With DD-PBE0 on HSE06 geometries, we obtain for a nearest-neighbor C_{O}–Sc_{Hf} pair in HfO4Zr (space group No. 7) (polar orthorhombic phase, Hf and Zr in alternate (001) planes, charge 0, spin 1/2, on the O site with 2 Hf and 1 Zr at a mean 2.11 Å, about C1 symmetry, nucleus: Sc with 6 O at 2.03 to 2.28 Å and 1 C at 2.26 Å, part of the defect, 2.26 Å from the atom with the most spin) (remark: not checked against measurements; this charge is never the stable one) a ⁴⁵Sc quadrupolar coupling constant C_Q of 23.9 MHz.
With r2SCAN on HSE06 geometries, we obtain for Sc on Al's site next to Si on Al's site in wurtzite AlN (space group P63mc) (charge 0, spin 1/2, about C1 symmetry, nucleus: Sc with 4 N at 2.05 to 2.13 Å, part of the defect and with the most spin) (remark: not checked against measurements) a ⁴⁵Sc quadrupolar coupling constant C_Q of -20.1 MHz.